According to GGA-PBEsol, Sb_4 on clean RuO2(110) (lowest-energy flat-lying configuration) (remark: the slab's magnetism may be an artefact) has a min. d(Sb–Sb), intracluster of 2.93 Å, a minimum distance to surface O atoms of 2.02 Å, a sum of the Bader charges of the cluster atoms of 2.58 e, a Hirshfeld net spin population N↑ − N↓ of the cluster of 0.0 μ_B and an adhesion energy of the cluster to the support, without cluster relaxation energy (positive = attractive) of 6.47 eV.